| Formula | System | Functional | Remark | Result |
|---|---|---|---|---|
| decomposition of chemisorbed or physisorbed Ti(NH₃)I₄ to surface-bound Ti(NH₂)I₄ and H on N/Ti-terminated TiN(100) | - | RPBE//rev-vdW-DF2 | - | activation energy from the adsorbed reactant 1.64 eV |
| reaction Al(CH3)(Cp)* → Al(Cp)* + CH3* on Al/Ni-terminated NiAl(110) | - | rev-vdW-DF2 | this method missed its lab check | activation energy from the adsorbed reactant 0.30 eV |
| decomposition of chemisorbed or physisorbed SiHCH₃ to surface-bound SiCH₃ and H on Co/Si-terminated CoSi₂(110) | - | r2SCAN+rVV10//rev-vdW-DF2 | the same calculation in rev-vdW-DF2 missed its lab check | activation energy from the adsorbed reactant 0.08 eV |
| MoO₂Cl₂* → MoOCl₂* + O* on Mo(110) precovered with 5.3 H/nm² | slab cell with a surface area of 1.12 nm² | r2SCAN+rVV10//rev-vdW-DF2 | the same calculation in rev-vdW-DF2 missed its lab check on clean surfaces' barriers; it may split as it lands | activation energy from the adsorbed reactant 0.31 eV |
| the reaction cyclo[CH(O)CH2CH2CHCHCH]* → cyclo[CCHCH(O)CH2CH2CH]* + H* on Ru(0001) | - | r2SCAN+rVV10//rev-vdW-DF2 | the same calculation in rev-vdW-DF2 missed its lab check | activation energy from the adsorbed reactant 0.56 eV |
| reaction Ir(cyclo[C(CHCH3)CHCHCHCH])* → Ir* + cyclo[C(CHCH3)CHCHCHCH]* on Ir(111) precovered with 5.8 O per nm² | slab cell with a surface area of 1.03 nm² | optB88-vdW//rev-vdW-DF2 | the same calculation in rev-vdW-DF2 missed its lab check on clean surfaces' barriers; the path may rise further; only an estimate, as no saddle converged | activation energy from the adsorbed reactant 1.77 eV; Ea,rev (from separately adsorbed products) 2.00 eV |
| WOCl₃* dissociation to WCl₃* + O* at the (110) surface of tungsten | - | rev-vdW-DF2 | this method missed its lab check; the saddle has no imaginary mode on a rigid slab; further bonds break past the saddle | activation energy from the adsorbed reactant 0.61 eV |
| reaction Hf(N(CH3)2)(NH3)* → Hf(N(CH3)2)(NH2)* + H* on Hf/N-terminated HfN(100) | - | r2SCAN+rVV10//rev-vdW-DF2 | the same calculation in rev-vdW-DF2 missed its lab check; the program warned about an electronic state; the barrier may be too low, as DFT didn't follow the whole path | activation energy from the adsorbed reactant 0.19 eV |
| the reaction SiFI2* → SiI2* + F* on Si-terminated NiSi2(111) | - | optB88-vdW//rev-vdW-DF2 | the same calculation in rev-vdW-DF2 missed its lab check; a reactant or product has no intact minimum | activation energy from the adsorbed reactant 1.04 eV |
| decomposition of adsorbed Al(CH₂CHCH₂)(C₂H₅)₂ to adsorbed Al(CH₂CHCH₂)(C₂H₅) and adsorbed C₂H₅ on Al/Co-terminated CoAl(110) | - | RPBE//rev-vdW-DF2 | a bond is so stretched that an adsorbate may be little more than its pieces; close to its periodic image, so may depend on the cell's size; the barrier may be far too high, as the path may not begin at the reactant's lowest pose; the path may not begin at the reactant's pose | activation energy from the adsorbed reactant 0.72 eV |
| surface decomposition of CH₃NCH₂* to CH₂NCH₂* + H* on the Si termination of tetragonal-phase WSi₂(112) | - | optB88-vdW//rev-vdW-DF2 | the same calculation in rev-vdW-DF2 missed its lab check; the surface itself rearranges | activation energy from the adsorbed reactant 0.76 eV |
| CHCHCHCHCH* dissociation to CHCHCCHCH* + H* at the (111) surface of nickel | - | rev-vdW-DF2 | this method missed its lab check | activation energy from the adsorbed reactant 0.35 eV |
| CH₃NH₂ dissociation into CH₃ and NH₂ on the Si-terminated (011) surface of IrSi (lattice axes b < a < c) | - | RPBE//rev-vdW-DF2 | - | activation energy from the adsorbed reactant 1.98 eV; transition-state energy relative to the gas-phase reactant 1.05 eV |
| CH₂C(CH)NH₂(ad) → CH₂C(C)NH₂(ad) + H(ad) on β-Mo₂N(001) (Mo/N-terminated) | - | RPBE//rev-vdW-DF2 | the program warned about an electronic state | activation energy from the adsorbed reactant 0.34 eV |
| decomposition of adsorbed Al(CH₂CHCH₂)(CH₃) to adsorbed Al(CH₂CHCH₂) and adsorbed CH₃ on Al/Rh-terminated RhAl(110) | - | rev-vdW-DF2 | this method missed its lab check | activation energy from the adsorbed reactant 0.98 eV |
| H atom transfer from adsorbed CH₂CH to the Si-terminated TaSi₂(101̄2) surface, leaving C₂H₂* | - | RPBE//rev-vdW-DF2 | - | activation energy from the adsorbed reactant 0.76 eV |